We ran HSE06+D3 on LuAlBr4Cl2 (space group C2) and found that its mean distance from Cl to its 2 nearest neighbours is 2.468 Å and its mean distance from Br to its 2 nearest neighbours is 2.627 Å.

We ran r2SCAN+D3(BJ) on ordered ScBr0.5Cl2.5 (space group P1) and found that its mean distance from Cl to its 2 nearest neighbours is 2.490 Å.